Calculated properties

| Compound | Space group | Theory | E$_{f}$ [eV/atom] |
|---|---|---|---|
| Ba2BiTe | C2/m | r²SCAN+rVV10 | -1.56 |
| Ba$_{2}$Ni$_{3}$C$_{6}$ (barium nickel carbide) | P$\bar{3}$m1, #164 | r²SCAN+rVV10 | -0.08 |
| MnSbSe$_{2}$I | C2/m, #12 | r²SCAN+rVV10 | -0.59 |
| Li$_{3}$SCl | R3m, #160 | r²SCAN | -1.71 |
| NaScTi$_{2}$O$_{6}$ (sodium scandium titanium oxide) | Pmc2$_{1}$, #26 | r²SCAN | -3.28 |
| CuMnVO$_{6}$ (copper manganese vanadium oxide) | P3, #143 | r²SCAN | -1.72 |
| Ta-Co compound Ta$_{4}$Co | P2$_{1}$3, #198 | PBE | -0.06 |
| CoGaS2Cl | C222 | r²SCAN | -0.81 |
| Ba$_{2}$NiC$_{2}$ (barium nickel carbide) | P$\bar{3}$m1, #164 | r²SCAN | -0.14 |
| EuNb$_{4}$S$_{5}$ (europium niobium sulfide) | P$\bar{6}$m2, #187 | r²SCAN | -1.20 |
| NbIr$_{3}$B$_{2}$ (niobium iridium boride) | P6/mmm, #191 | PBE | -0.27 |
| CdFeF4 | P21/c | r²SCAN+U | -2.49 |